First-principles data

[r2SCAN on HSE06 geometries] monoclinic ZrO2 (space group No. 14), silicon replacing zirconium, charge +1, spin 1/2, about C1 symmetry, nucleus: Zr with 7 O at 2.08 to 2.19 Å, 2.08 Å from the atom with the most spin: quadrupole coupling eQVzz/h of ⁹¹Zr = -38.4 MHz, net spin on the atom (in its Voronoi cell) = -0.020 electrons